First-principles data

r2SCAN meta-GGA gives BiPdSb in P213, no. 198 a reflectance (450 nm) of 66 %, a reflectance (550 nm) of 66 %, a reflectance (633 nm) of 67 % and a reflectance (650 nm) of 66 %. r2SCAN meta-GGA predicts that AuHf2NV in P4/mmm, no. 123 has a reflectance (450 nm) of 53 %, a reflectance (550 nm) of 49 %, a reflectance (633 nm) of 48 % and a reflectance (650 nm) of 49 %. r2SCAN meta-GGA predicts that Ca4NPd2 in I4/mmm, no. 139 has a reflectance (450 nm) of 41 %, a reflectance (550 nm) of 41 %, a reflectance (633 nm) of 56 % and a reflectance (650 nm) of 55 %. r2SCAN meta-GGA predicts that Ag5Al2Ga in Pbam, no. 55 has a reflectance (450 nm) of 72 %, a reflectance (550 nm) of 72 %, a reflectance (633 nm) of 74 % and a reflectance (650 nm) of 74 %. r2SCAN meta-GGA gives N2PS2Y6 in C2/m, no. 12 a reflectance (450 nm) of 24 %, a reflectance (550 nm) of 29 %, a reflectance (633 nm) of 41 % and a reflectance (650 nm) of 42 %. r2SCAN meta-GGA predicts that BaPt2Si2 in C2/m, no. 12 has a reflectance (450 nm) of 39 %, a reflectance (550 nm) of 43 %, a reflectance (633 nm) of 44 % and a reflectance (650 nm) of 45 %. r2SCAN meta-GGA predicts that AgErSi in P-62m, no. 189 has a reflectance (450 nm) of 46 %, a reflectance (550 nm) of 46 %, a reflectance (633 nm) of 47 % and a reflectance (650 nm) of 47 %. r2SCAN meta-GGA gives La2Rh3Sb2 in I213 a reflectance (450 nm) of 40 %, a reflectance (550 nm) of 45 %, a reflectance (633 nm) of 48 % and a reflectance (650 nm) of 49 %. r2SCAN meta-GGA predicts that Ir2NiTa in P4/mmm, no. 123 has a reflectance (450 nm) of 64 %, a reflectance (550 nm) of 59 %, a reflectance (633 nm) of 59 % and a reflectance (650 nm) of 58 %. r2SCAN meta-GGA gives As2Pd4Y in P42/mnm, no. 136 a reflectance (450 nm) of 46 %, a reflectance (550 nm) of 52 %, a reflectance (633 nm) of 59 % and a reflectance (650 nm) of 59 %. r2SCAN meta-GGA predicts that Au6InGa in P4/mmm has a reflectance (450 nm) of 51 %, a reflectance (550 nm) of 69 %, a reflectance (633 nm) of 75 % and a reflectance (650 nm) of 75 %. r2SCAN+rVV10 predicts that Bi2PSn4 in R-3m, no. 166 has a reflectance (450 nm) of 84 %, a reflectance (550 nm) of 85 %, a reflectance (633 nm) of 85 % and a reflectance (650 nm) of 85 %. r2SCAN meta-GGA predicts that ScHf4Rh5 in P4/mmm has a reflectance (450 nm) of 30 %, a reflectance (550 nm) of 31 %, a reflectance (633 nm) of 52 % and a reflectance (650 nm) of 55 %. r2SCAN meta-GGA gives Nb2VPt in P42/mmc a reflectance (450 nm) of 63 %, a reflectance (550 nm) of 64 %, a reflectance (633 nm) of 64 % and a reflectance (650 nm) of 65 %. r2SCAN meta-GGA gives B4PdY in I4/mmm, no. 139 a reflectance (450 nm) of 37 %, a reflectance (550 nm) of 46 %, a reflectance (633 nm) of 52 % and a reflectance (650 nm) of 52 %. r2SCAN meta-GGA predicts that Mo2V5 in C2/m, no. 12 has a reflectance (450 nm) of 55 %, a reflectance (550 nm) of 60 %, a reflectance (633 nm) of 60 % and a reflectance (650 nm) of 61 %.